Within CCSD(T)//ωB97X-D3(BJ), the gas-phase dissociative ionization e⁻ + MoOCl(OiPr) → MoOCl⁺ + OiPr + 2 e⁻ (remark: not checked against measurements; some of this molecule's thresholds have a large triples correction) is found to have a thermochemical threshold at 0 K of 12.64 eV.
Within PBE0-D3(BJ)//ωB97X-D3(BJ), the gas-phase dissociative ionization e⁻ + Ti(C5Me5)H3 → Ti(C5Me5)H2⁺ + H + 2 e⁻ (remark: not checked against measurements) is found to have a thermochemical threshold at 0 K of 8.73 eV.
the gas-phase dissociative electron attachment e⁻ + Te(NHMe)(NEtMe) → Te(NEtMe) + NHMe⁻ was studied in r2SCAN-D4//ωB97X-D3(BJ) (remark: not checked against measurements), where its thermochemical threshold at 0 K equals 1.48 eV.
Within r2SCAN-D4//ωB97X-D3(BJ), the gas-phase ion-pair formation e⁻ + Mg(NH2)(NHtBu) → Mg(NH2)⁻ + NHtBu⁺ (rearranged) + e⁻ (remark: not checked against measurements) is found to have a thermochemical threshold at 0 K of 7.19 eV.
Within B2GP-PLYP-D3(BJ)//ωB97X-D3(BJ), the gas-phase dissociative ionization e⁻ + CoH(cod) → CoH + cod⁺ + 2 e⁻ (cod: 1,5-cyclooctadiene) (remark: not checked against measurements; a ground state's spin is unsure; spin-contaminated; an electronic state is unsure) is found to have a thermochemical threshold at 0 K of 10.20 eV.
Within PBE0-D3(BJ)//ωB97X-D3(BJ), the gas-phase ion-pair formation e⁻ + Nb(O)H(OiPr)2 → NbH(OiPr)2⁺ + O⁻ + e⁻ (remark: not checked against measurements) is found to have a thermochemical threshold at 0 K of 12.38 eV.
the VCl2(NiPr2)⁻ + Cl dissociation channel of electron attachment to an isolated VCl3(NiPr2) molecule was studied in ωB97M-V//ωB97X-D3(BJ) (remark: not checked against measurements), where its thermochemical threshold at 0 K equals 1.28 eV.
Within r2SCAN-D4//ωB97X-D3(BJ), the gas-phase ion-pair formation e⁻ + SeCl(NHtBu) → Se(NHtBu)⁺ + Cl⁻ + e⁻ (remark: not checked against measurements) is found to have a thermochemical threshold at 0 K of 6.76 eV.
Within CCSD(T)//ωB97X-D3(BJ), the gas-phase dissociative ionization e⁻ + SnCl2(NMe2) → SnCl(NMe2) + Cl⁺ + 2 e⁻ (remark: not checked against measurements) is found to have a thermochemical threshold at 0 K of 14.97 eV.
the loss of Cl⁻ from SeCl(NiPr2) on gas-phase electron attachment to leave neutral Se(NiPr2) was studied in ωB97M-V//ωB97X-D3(BJ) (remark: not checked against measurements), where its thermochemical threshold at 0 K equals -1.07 eV.
Within r2SCAN-D4//ωB97X-D3(BJ), the gas-phase ion-pair formation e⁻ + Co(CO)2(NO)(thf) → Co(CO)2(thf)⁺ + NO⁻ + e⁻ (thf: tetrahydrofuran) (remark: not checked against measurements) is found to have a thermochemical threshold at 0 K of 8.29 eV.
Within r2SCAN-D4//ωB97X-D3(BJ), the gas-phase ion-pair formation e⁻ + Ta(CH2SiMe3)Cl4 → TaCl4⁻ + CH2SiMe3⁺ (rearranged) + e⁻ (remark: not checked against measurements; a ground state's spin is unsure) is found to have a thermochemical threshold at 0 K of 7.36 eV.
Within r2SCAN-D4//ωB97X-D3(BJ), the gas-phase dissociative ionization e⁻ + SbMe2(NEtMe) → SbMe(NEtMe) + CH3⁺ + 2 e⁻ (remark: not checked against measurements) is found to have a thermochemical threshold at 0 K of 12.34 eV.
Within r2SCAN-D4//ωB97X-D3(BJ), the gas-phase dissociative ionization e⁻ + Ti(NCO)(NMe2)3 → Ti(NMe2)3⁺ + NCO + 2 e⁻ (remark: not checked against measurements) is found to have a thermochemical threshold at 0 K of 10.42 eV.
Within r2SCAN-D4//ωB97X-D3(BJ), the gas-phase dissociative ionization e⁻ + NbCl5(OMe2) → NbCl4(OMe2)⁺ + Cl + 2 e⁻ (remark: not checked against measurements) is found to have a thermochemical threshold at 0 K of 10.19 eV.
Within ωB97M-V//ωB97X-D3(BJ), the gas-phase dissociative electron attachment e⁻ + W(O)Et4 → WEt4⁻ (rearranged) + O (remark: not checked against measurements) is found to have a thermochemical threshold at 0 K of 6.22 eV.